Calculated properties

YInN2 (space group P4/mmm), -2% biaxial strain in the (001) plane
functional: DFT (PBE)
volume: 13.7 Å³ per atom